DFT results

formula, symmetry, system, functional, remark, phonon heat conductivity for 1 × 10²¹ defects per cubic centimeter at room temperature [W/m·K]
4H-CSi, #186, "Zn substituting for C (Zn_C), polytype 4H, C h-site, defect charge +1, spin 2S = 3, no carrier-phonon scattering, orientational average", PBEsol (partly with r²SCAN force constants) + T-matrix and Boltzmann transport, "the same calculation in r2SCAN missed its lab check on dopants that give free carriers; the defect's scattering is probably a little low; leaves out scattering by the defect's spin or reorientation; rough, as it's largely extrapolated to long waves; from a small supercell, whose images affect the defect strongly", 57.1